When YPd4CuIn2 (R-3m) is calculated with DFT (r2SCAN), the ω_p is 5.68 eV, the rms electron group velocity at E_F is 7.54 ×10⁵ m/s, the ρ_0λ product is 11.8 ×10⁻¹⁶ Ω m², the lowest plasma frequency ω_p is 4.20 eV, the highest plasma frequency ω_p in any direction is 6.29 eV and the product of resistivity and electron mean free path along the most favourable axis is 9.78 ×10⁻¹⁶ Ω m².
We ran DFT (r2SCAN) on Ca6PdZn5 (Cmmm) and found that its ω_p is 5.18 eV, its rms electron group velocity at E_F is 6.09 ×10⁵ m/s, its ρ_0λ product is 12.1 ×10⁻¹⁶ Ω m², its lowest plasma frequency ω_p is 4.90 eV, its highest plasma frequency ω_p in any direction is 5.35 eV and its product of resistivity and electron mean free path along the most favourable axis is 11.2 ×10⁻¹⁶ Ω m².